Computed values

According to rev-vdW-DF2, AuCl3 (P21/c) has a computed band gap of 1.05 eV.

Experiment gives ZrO2 (P42/nmc) an electronic permittivity of 4.9 (tetragonal, orientation average). At the r2SCAN level, tetragonal ZrO$_2$ (based on the r²SCAN-rVV10 crystal structure) shows an electronic permittivity of 5.09.